First-principles data

gaseous YCl3(py), name: trichloro(pyridine)yttrium / binary-encounter-Bethe (BEB) theory on Hartree-Fock orbitals with an ωB97M-V threshold (remark: not checked against measurements) / electron-impact ionization rate coefficient (Maxwellian electrons, kT = 2 eV): 4.7e-16 m³/s / electron-impact ionization rate coefficient (Maxwellian electrons, kT = 3 eV): 4.4e-15 m³/s / electron-impact ionization rate coefficient (Maxwellian electrons, kT = 5 eV): 3.1e-14 m³/s / electron-impact ionization rate coefficient (Maxwellian electrons, kT = 10 eV): 1.7e-13 m³/s